Calculated properties

HSE06 gives an O atom (bonded to 1 H at 0.96 Å and 1 Si at 1.61 Å with an angle of 121°; 5.3 Å into the amorphous SiO2 from the interface) in a stack of SiO2 on Si0.75Ge0.25(001) strained to Si (remark: one small model of the interface; the alloy is an ordered stand-in) an intrinsic-atomic-orbital (IAO) charge of O (ground state) of -0.86 e.
HSE06 gives an O atom (bonded to 1 Si at 1.62 Å and 1 Hf at 1.97 Å with an angle of 136°; 7.4 Å into the amorphous HfSiO4 from the interface) in a stack of Si(001)–HfSiO$_{4}$ interface (remark: one small model of the interface) an intrinsic-atomic-orbital (IAO) charge of O (ground state) of -0.85 e.
HSE06 predicts that an O atom (bonded to 2 Si at 1.59 to 1.60 Å with an angle of 142°; 5.5 Å into the amorphous SiO2 from the interface) in a stack of amorphous SiO2 on rutile SnO2(101) (remark: one small model of the interface) has an intrinsic-atomic-orbital (IAO) charge of O (ground state) of -0.93 e.
HSE06 predicts that an O atom (bonded to 3 Ga at 1.85 to 1.95 Å; 6.0 Å into the β-Ga2O3 from the interface) in a stack of amorphous SiO$_{2}$ on (-201) β-Ga$_{2}$O$_{3}$ (remark: one small model of the interface) has an intrinsic-atomic-orbital (IAO) charge of O (ground state) of -0.76 e.
HSE06 predicts that an O atom (bonded to 2 Si at 1.65 to 1.66 Å with an angle of 142°; 0.3 Å into the Si from the interface) in a stack of SiO2 on Si(001) under 1.5% biaxial tension (remark: one small model of the interface) has an intrinsic-atomic-orbital (IAO) charge of O (ground state) of -0.88 e.
HSE06 predicts that an O atom (bonded to 2 Si at 1.58 to 1.60 Å with an angle of 164°; 5.9 Å into the amorphous SiO2 from the interface) in a stack of a-HfO$_{2}$-coated a-SiO$_{2}$ (model structure 2) (remark: one small model of the interface) has an intrinsic-atomic-orbital (IAO) charge of O (ground state) of -0.92 e.
HSE06 predicts that an O atom (bonded to 1 C at 1.40 Å, 1 Ga at 2.02 Å and 1 Al at 2.03 Å; bonded to the added C; 0.2 Å into the amorphous InGaZnO4 from the interface) at C on O's site with added H (charge +4; spin moment 1 μB; 0.4 Å into the amorphous InGaZnO4 from the interface) in a stack of a-Al$_{2}$O$_{3}$/a-InGaZnO$_{4}$ stack (remark: one small model of the interface; includes a wider rearrangement of the stack; atoms move off their sites; a lower structure may be missing) has an intrinsic-atomic-orbital (IAO) charge of O (ground state) of -0.56 e.
HSE06 gives an O atom (bonded to 4 Hf at 2.07 to 2.28 Å; 4.4 Å into the amorphous HfO2 from the interface) in a stack of Ge(001)–HfO$_{2}$ interface (remark: one small model of the interface) an intrinsic-atomic-orbital (IAO) charge of O (ground state) of -0.76 e.
HSE06 gives an O atom (bonded to 1 H at 1.01 Å, 1 Zn at 2.05 Å and 2 In at 2.19 to 2.34 Å; bonded to the added H; 4.0 Å into the amorphous In3GaZn2O8 from the interface) at an O vacancy with added 2 H (charge +4; 5.7 Å into the amorphous In3GaZn2O8 from the interface) in a stack of a-Al$_{2}$O$_{3}$/a-In$_{3}$GaZn$_{2}$O$_{8}$ stack (remark: one small model of the interface; includes a wider rearrangement of the stack; the passivant doesn't stay bonded at the defect; the defect has rebonded away from its first site) an intrinsic-atomic-orbital (IAO) charge of O (ground state) of -0.87 e.
HSE06 gives an O atom (bonded to 1 H at 0.98 Å, 1 Ga at 1.84 Å and 1 Zn at 1.99 Å; bonded to the added H; 1.7 Å into the amorphous InGa3Zn2O8 from the interface) at a Ga vacancy with added 2 H (charge -1; 2.4 Å into the amorphous InGa3Zn2O8 from the interface) in a stack of a-Al$_{2}$O$_{3}$/a-InGa$_{3}$Zn$_{2}$O$_{8}$ stack (remark: one small model of the interface; includes a wider rearrangement of the stack) an intrinsic-atomic-orbital (IAO) charge of O (ground state) of -0.90 e.
HSE06 predicts that an O atom (bonded to 1 H at 0.97 Å and 2 Al at 1.86 Å; bonded to the added H; 3.1 Å into the amorphous Al2O3 from the interface) at interstitial H (charge +1; 4.0 Å into the amorphous Al2O3 from the interface) in a stack of amorphous Al2O3 on amorphous SiO2 (remark: one small model of the interface) has an intrinsic-atomic-orbital (IAO) charge of O (ground state) of -0.77 e.
HSE06 predicts that an O atom (bonded to 2 Ge at 1.75 to 1.76 Å with an angle of 131°; 5.4 Å into the amorphous GeO2 from the interface) in a stack of nitrided GeO2 on Ge(001) (remark: one small model of the interface) has an intrinsic-atomic-orbital (IAO) charge of O (ground state) of -0.83 e.